DFT results

Q: What does DFT-HSE06 give for a Zn(Cd) center in sphalerite-type CdTe (in its lowest form at each charge) (remark: not checked against measurements)?
A: The diagonal component of the isotropic elastic dipole tensor, P11 = P22 = P33 (charge state 0, positive for lattice expansion) is -3.4 eV.

Task: estimate the DFT-HSE06 result for a Ge(i) center in cubic AlAs (in the lowest form on its migration path) (remark: not checked against measurements).
Answer: isotropic elastic dipole in charge state +2 with the Fermi level at the VBM (positive for lattice expansion) 7.3 eV

Q: What does DFT-HSE06 give for an Ag(Ge) center in Ge-I (in its lowest form at each charge) (remark: the spin is unsure)?
A: The diagonal component of the isotropic elastic dipole tensor, P11 = P22 = P33 (charge state 0, positive for lattice expansion) is 3.0 eV.

Q: What does DFT-HSE06 give for an Ar(i) center in zincblende GaP (space group F-43m) (in the lowest form on its migration path) (remark: not checked against measurements)?
A: The diagonal component of the isotropic elastic dipole tensor, P11 = P22 = P33 (charge state 0, positive for lattice expansion) is 14.7 eV.

Q: What does DD-r2SCAN give for a W(Si) center in zincblende SiGe (an ordered alloy, in its lowest form at each charge) (remark: not checked against measurements)?
A: The diagonal component of the isotropic elastic dipole tensor, P11 = P22 = P33 (charge state 0, positive for lattice expansion) is 4.0 eV.

Task: estimate the DD-r2SCAN result for a Pd(In) center in ZB InP (in its lowest form at each charge) (remark: the spin is unsure).
Answer: diagonal component of the isotropic elastic dipole tensor, P11 = P22 = P33 (charge state 0, positive for lattice expansion) -5.3 eV

Task: estimate the DD-r2SCAN result for a Sc(Si) center in β-SiC (in its lowest form at each charge) (remark: not checked against measurements).
Answer: isotropic elastic dipole in charge state -1 with the Fermi level at the VBM (positive for lattice expansion) 14.9 eV

Q: What does DD-r2SCAN give for a Tc dopant on a Ga site in cubic gallium arsenide (in its lowest form at each charge)?
A: The isotropic elastic dipole in charge state +1 with the Fermi level at the VBM (positive for lattice expansion) is 0.5 eV.

Task: estimate the DFT-HSE06 result for a Mn(Zn) center in zincblende ZnS (space group F-43m) (in its lowest form at each charge) (remark: not checked against measurements).
Answer: diagonal component of the isotropic elastic dipole tensor, P11 = P22 = P33 (charge state 0, positive for lattice expansion) 2.2 eV